Calculated properties

Within HSE06 on r2SCAN+rVV10 geometries, polar orthorhombic (Pca21) ZrO2 with Ni on 3.12% of the cation sites and compensating vacancies on 1.56% of the O sites (stress-free, one quasi-random Zr31NiO63 cell, uniform polarization reversal with oxygen crossing the cation planes, through Pbcm) is found to have a computed band gap (at the transition state) of 4.43 eV.

polar orthorhombic (Pca21) HfO2 with Al on 6.25% of the cation sites and compensating vacancies on 1.56% of the O sites ((111) film at 0% biaxial strain, one quasi-random Hf30Al2O63 cell) was studied in HSE06 on r2SCAN+rVV10 geometries (remark: not checked against measurements), where its computed band gap (counting any defect levels) equals 5.40 eV.

Within DFT-LDA, layered hexagonal (held flat) ZnO with Mg on 50% of the cation sites (clamped to the wurtzite phase's (0001) plane at +3% biaxial strain, one quasi-random Zn24Mg24O48 cell) (remark: the same calculation in HSE06 missed its lab check) is found to have a computed band gap (counting any defect levels) of 2.05 eV.

(Ga, Ta) co-doped rutile TiO2 with 3 Ga and 3 Ta on Ti sites in 8 formula units (one quasi-random cell, stress-free, space group Imm2) was studied in DD-PBE0 on r2SCAN+rVV10 geometries (remark: not checked against measurements), where its computed band gap equals 3.89 eV.